Computed values

Formula  Space group  Case  Theory  Remark  Result
monoclinic ZrO₂  -  zirconium-site niobium neighboring zirconium-site magnesium (Nb_Zr–Mg_Zr), in its lowest form at each charge  r2SCAN meta-GGA  the supercell may bias an open shell's anisotropy; not checked against measurements  formation energy shift per percent of tensile biaxial (001) strain, q = -2, at EF = EV 0 meV/%; dE^f/dε under [100] uniaxial tension, charge state -2, EF = EV -73 meV/%
α-quartz SiO₂  P3₂21  oxygen-site carbon neighboring oxygen-site carbon (C_O–C_O), in its lowest form at each charge  HSE06 hybrid DFT  the supercell may bias an open shell's anisotropy; depends on the cell's size; not checked against measurements  formation energy shift per percent of tensile biaxial (001) strain, q = -1, at EF = EV 73 meV/%; strain derivative of the defect formation energy for uniaxial stress along [100] (tensile strain positive), charge state -1, EF at the VBM, minimum over defect orientations -33 meV/%; max. dE_f/dε over orientations (uniaxial stress ∥ [100], tensile ε > 0, q = -1, EF = E_VBM) 91 meV/%